First-principles data

crystal & symmetry & case & functional & remark & bulk modulus B_0 [GPa] \\
\hline
Hf4 P1 Zn1 & I422, No. 97 & - & PBEsol & - & 140 \\
Ag1 In1 Zr2 & Pmmm, No. 47 & - & HSE06 & - & 103 \\
Ba1 Cu3 Pd2 & P6/mmm, No. 191 & - & PET-OMat-S (machine-learned potential) & - & 83 \\
K2 Mg3 Na2 P4 Zn1 & Fmm2, No. 42 & - & HSE06 & - & 32 \\
Br1 H1 I1 Y1 & R3m, No. 160 & - & HSE06+D3(BJ) & - & 33 \\
Br1 Ca2 P1 & R-3m, No. 166 & keeping the Ca2PI lattice & PBEsol & - & 26 \\
Hg3 Se4 Zn1 & I-42m, No. 121 & - & LDA & - & 60 \\
Cd1 Hg2 S1 Se2 & Cmc2_1, No. 36 & - & Stillinger-Weber (force field) & - & 56 \\
Lu1 Nb1 O8 Si2 & I-4m2, No. 119 & - & PBEsol & - & 214 \\
BaIn4GeSi2 & P4/mmm & - & PET-OMat-S (machine-learned potential) & doubtful: it relaxed to a cell whose proportions differ from the given one's by over 8% & 34 \\
Ga1 Ge1 O3 & P-31m, No. 162 & - & LDA & - & 135 \\
In2 N1 Ti6 & P4/mmm, No. 123 & - & PBEsol & - & 138 \\